When the band of the O-H stretch of hydrogen-bonded OH bonded to Hf and Si (one mode per cell) at the reacting site before the step O-HfI3* + NH3 → O-HfI2(NH2)* + HI (earlier: HfI4 binds at O-H and loses I as HI) on α-cristobalite SiO2(101) with 4.9 single silanols per nm² (1.6 nm² cell) is calculated with r2SCAN+rVV10 (remark: such values missed their lab check in r2SCAN+rVV10), the band position (harmonic approximation) is 3491 cm⁻¹ and the harmonic frequency with H replaced by D is 2543 cm⁻¹.
We ran r2SCAN+rVV10 on the band of the antisymmetric Al-O stretch of OH bonded to three Al (mixed with the bend of OH bonded to Al; motion of the slab's own bonds; 9 modes per cell) on hydroxylated (0001) surface of α-Al2O3 at OH coverages of 5.1 nm⁻² (terminal) and 5.1 nm⁻² (bridging) (in-plane cell area of 1.4 nm²) (remark: such values missed their lab check in r2SCAN+rVV10) and found that its harmonic band position averaged over modes with intensities as weights is 630 cm⁻¹ and its harmonic frequency with H replaced by D is 625 cm⁻¹.
We ran HSE06 at r2SCAN's lattice on C on the O site complexed with a vacancy on the O sublattice (CO–VO) in HfO2 (hafnia) (space group Pca21, #29) (charge +2, at a 3-fold site of O, C1 symmetry, local vibrational mode: the only one, an asymmetric O-C-Hf stretch) (remark: its lab check passed, but had no case like this) and found that its harmonic wavenumber ν̃ is 941 cm⁻¹.